Calculated properties

optPBE-vdW predicts that Ti2FeIr2CuGa2 in I-4, No. 82 has a density of states within about 0.4 eV of the Fermi energy of 0.403 states/eV per atom.

r2SCAN predicts that the lead gold zinc phosphide Pb3Au2Zn2P4 in P-3m1, No. 164 has a density of states within about 0.4 eV of the Fermi energy of 0.179 states/eV per atom.